DFT results

hybrid DFT (HSE06) gives AgLaYAl in F-43m, no. 216 a formation energy of -0.38 eV per atom.
TM predicts that Sc₃CuO₆ in P-1, no. 2 (remark: doubtful: it includes the strain energy of another functional's geometry) has a formation energy of -2.83 eV per atom.
DFT (r2SCAN) predicts that ScCu₃ in P6₃/mmc, no. 194 has a formation energy of -0.17 eV per atom.
WC predicts that molybdenum diboride in P6₃/mmc, no. 194 (remark: doubtful: it includes the strain energy of another functional's geometry) has a formation energy of -0.51 eV per atom. As measured, MoB2 (phase not stated) has a formation enthalpy of -23 kcal/mol (298 K).
r2SCAN+rVV10 predicts that Mo₂S₂SeTe in P3m1, no. 156 has a formation energy of -0.53 eV per atom.
optB88-vdW gives VIr₂Rh in P4/mmm, no. 123 a formation energy of -0.46 eV per atom.
WC predicts that PtAlO₄ in Cmmm, no. 65 has a formation energy of -1.56 eV per atom.
AM05 predicts that LaNiZnGe₂ in I-4m2, no. 119 has a formation energy of -0.65 eV per atom.
WC predicts that CsRbAu₂F₈ in Imm2, no. 44 has a formation energy of -1.80 eV per atom.
rev-vdW-DF2 gives NbMo₂Al in Ama2, no. 40 (remark: doubtful: it includes the strain energy of another functional's geometry) a formation energy of -0.22 eV per atom.
MACE-MPA-0 (machine-learned potential) gives P3O4Br in P4/mmm a formation energy of -0.55 eV per atom.
PET-OMat-S (machine-learned potential) gives InGa₃As₃N in Pm, no. 6 a formation energy of -0.22 eV per atom.
DFT-LDA predicts that YTaC₂ in R-3m, no. 166 has a formation energy of -0.57 eV per atom.
RPA@r2SCAN gives tantalum diarsenide in P6₄22, no. 181 (remark: doubtful: it includes the strain energy of another functional's geometry) a formation energy of -0.13 eV per atom.
SCAN gives PbB2Se4 in I422 (remark: doubtful: it includes the strain energy of another functional's geometry) a formation energy of -0.28 eV per atom.
SCAN+rVV10 gives CaBi₂SnO₆ in R3, no. 146 a formation energy of -1.87 eV per atom.